Calculated properties

Ru substituting for Al at the NiAl(110)/Si-terminated 3C-SiC(111) coincidence interface, minimum-energy site, areal solute density 1/1.16 nm⁻², commensurate 10:14 surface cells, θ = 10.9°, ε(SiC) = 1.4%, -0.6% / DFT-r2SCAN (remark: an idealized interface, with no sites tried inside the SiC) / Voronoi volume of the Ru solute: 13.7 Å³